DFT results

| Formula | Space group | System | Theory | Result |
|---|---|---|---|---|
| monoclinic Mg₂CdZnS₄ | Cm | - | PET-OMAD-S (machine-learned potential) | lowest zone-center optical phonon frequency (negative if imaginary) 53.16 cm-1 |
| rhombohedral Li₄ZnN₂ | R-3m | (11-20) surface, d_slab = 7.2 Å | r²SCAN | ionization potential 3.96 eV |